Q: What does LAK give for yttrium iron garnet (YIG)?
A: The computed band gap E_g is 1.95 eV.
Measurements on Y3Fe5O12 (Ia-3d) find a band gap of 3.0 eV.

Task: estimate the optB86b-vdW result for Ag1 Ge1 Yb1 (P-62m).
Answer: magnetic moment per atom 0.00 μ_B/atom